Calculated properties

- aqueous conversion of [MoO3Cl]⁻ (tetrahedral, singlet) to [MoO2Cl(OH)2]⁻ (trigonal bipyramidal, singlet), reaction balanced with liquid water: LC-ωPBE-D3(BJ)/SMD//B3LYP-D4 with no outer waters (remark: not checked against measurements) standard Gibbs energy change at 25 °C 19.0 kJ mol⁻¹
- SiH<sub>3</sub>I* → SiH<sub>3</sub>* + I* on the Si-terminated TaSi<sub>2</sub>(10-12) surface: harmonic transition-state theory on r²SCAN+rVV10//rev-vdW-DF2 (remark: the same calculation in rev-vdW-DF2 missed its lab check on barriers; it probably has a faster way to split; the saddle is mainly another motion than the bond's breaking) base-10 logarithm of the forward reaction rate constant in s⁻¹ at 200 °C 10.6, base-10 logarithm of the forward reaction rate constant in s⁻¹ at 300 °C 10.8, base-10 logarithm of the forward reaction rate constant in s⁻¹ at 400 °C 11.0, log10 of the reaction probability per gas-surface collision at 300 °C -1.3
- gaseous MnH(CO)2⁻, anion of: dicarbonylhydridomanganese: ωB97M-V//ωB97X-D3(BJ) (remark: spin-contaminated) GS spin multiplicity 4
- oxidation of the Si-Si bond in the silicon cluster model Si(SiH<sub>3</sub>)<sub>2</sub>(OH)-SiH<sub>3</sub> by aqueous H<sub>2</sub>O<sub>2</sub>/HCl, 3 further explicit waters, etchant at 1 mol/L, its parts already together, an alternative to the lowest path found, one-step oxidation: LC-ωPBE-D3(BJ)/SMD//B3LYP-D4 (remark: this method missed its lab check) Gibbs free energy barrier at 25 °C (largest rise from the reactants or any preceding minimum) 154.6 kJ mol⁻¹
- bare non-crystalline InGaZnO<sub>4</sub>, surface Zn atom (bonded to 3 O, and to C of the adsorbate; 1.7 Å below the adsorbate-free surface's top heavy atom) beside reacted MgCp2 (split into C5H5Mg (on O and Zn) and C5H5 (on In)), coverage 0.86 × 10¹⁴ cm⁻²: PBEsol ΔSCF on r²SCAN+rVV10 geometries (remark: its lab check passed, but had no case like this; one small patch, and a learned potential made the glass; its calibration, in a metal, may not carry over; other products may be lower) Zn 2p3/2 XPS binding energy referred to the vacuum level of the surface before adsorption and calibrated to a single measured peak 1027.37 eV
- the gas-phase reaction BCl2(NEtMe) → BCl2 + NEtMe: a collision-limit estimate on r²SCAN-D4//PBE0-D3(BJ) (remark: not checked against measurements) log10 of an upper bound on the high-pressure rate constant in s⁻¹ at 200 °C -33.1, log10 of an upper bound on the high-pressure rate constant in s⁻¹ at 300 °C -23.9, log10 of an upper bound on the high-pressure rate constant in s⁻¹ at 400 °C -17.4
- gaseous AsI3⁺, doublet, cation of: arsenic triiodide: ωB97X-D3(BJ) zero-point energy E<sub>ZP</sub> 0.067 eV
- HfO<sub>2</sub> with the monoclinic P21/c structure, Ca acceptors on 3.12% of the cation sublattice, O-site vacancies (1.56%) providing charge compensation, film constrained in plane to the (001) net of the polar phase, biaxially strained by -2%, own lowest-energy orientation, alloy modeled by one Hf<sub>31</sub>CaO<sub>63</sub> SQS: PBEsol (remark: not checked against measurements) energy difference from the polar Pca2_1 film, E − E<sub>film</sub>(Pca2_1) -41.6 meV per formula unit
- wurtzite Al<sub>0.67</sub>Sc<sub>0.33</sub>N containing 16.7 at.% yttrium relative to total cations, 0 GPa, Al<sub>24</sub>Sc<sub>16</sub>Y<sub>8</sub>N<sub>48</sub> quasirandom supercell, single configuration: r²SCAN+rVV10 average Bader charge per Al atom 2.48 e, average Bader charge per Sc atom 1.88 e, average Bader charge per Y atom 1.96 e, average Bader charge per N atom -2.20 e
- gas-phase O-loss channel [SeOBr<sub>2</sub>]⁺ → [SeBr<sub>2</sub>]⁺ + O: ωB97M-V//ωB97X-D3(BJ) (remark: not checked against measurements) D(0 K) 2.03 eV
- the reaction HCOOH* → CHOH* + O* on Ir(211): r²SCAN+rVV10//rev-vdW-DF2 (remark: the same calculation in rev-vdW-DF2 missed its lab check) activation energy from the adsorbed reactant 0.68 eV, E<sub>a</sub>,app (from the gas-phase reactant) -0.67 eV
- reaction Ru(tmm)(CO)3* → Ru(tmm)(CO)2* + CO* on Ru(10-11), tmm: trimethylenemethane: r²SCAN+rVV10//rev-vdW-DF2 (remark: the same calculation in rev-vdW-DF2 missed its lab check; the saddle is mainly another motion than the bond's breaking) activation energy from the adsorbed reactant 0.20 eV, E<sub>a</sub>,app (from the gas-phase reactant) -4.77 eV
- gas-phase reaction InH2(OSiMe3) → InH + SiMe3(OH): PBE0-D3(BJ) (remark: not checked against measurements) ΔH<sub>rxn</sub> at 298 K 54.6 kJ mol⁻¹, entropy change of the reaction at 298 K and 1 bar 137 J/(mol K)
- amorphous In-Ga oxide (In:Ga = 1:2), Ga atom (neighbours O at 1.89, 1.91, 2.04, 2.05 and 2.09 Å; nearest metal Ga at 3.02 Å; 3.66 Å from the defect) at interstitial H (charge +1; as a hydroxyl; nearest metals Ga at 2.4 Å, In at 2.5 Å, Ga at 2.6 Å, In at 2.7 Å and Ga at 2.8 Å): HSE06 ΔSCF on r²SCAN geometries (remark: not checked against measurements; a learned potential made the glass; without the cell's charged background, about 0.2 eV higher per unit of positive charge) Ga 2p core-level shift (CLS) from the mean Ga binding energy in the pristine film 0.10 eV
- the reaction CH3OH* → CH3O* + H* on Si-terminated CoSi2(111): harmonic transition-state theory on RPBE//rev-vdW-DF2 base-10 logarithm of the forward reaction rate constant in s⁻¹ at 200 °C 9.7, base-10 logarithm of the forward reaction rate constant in s⁻¹ at 300 °C 10.2, base-10 logarithm of the forward reaction rate constant in s⁻¹ at 400 °C 10.6, log10 of the reverse rate constant in s⁻¹ at 300 °C, per site at unit coverages 4.2, log10 of the reaction probability per gas-surface collision at 300 °C -5.9
- first transition state in the aqueous cleavage of the Si-N bond of Si(NH2)3-NH2 (a cluster model of silicon nitride) by OH⁻ with N(CH3)4⁺, 3 further explicit waters, etchant at 1 mol/L, its parts already together, associative path; at this point: Si-O forms: B3LYP-D4/C-PCM length of the Si–N bond to the leaving group 1.764 Å, magnitude of the imaginary wavenumber 158 cm-1, interatomic distance r(Si-O) for the developing bond 2.446 Å, ∠(forming bond, bond to LG) 81 deg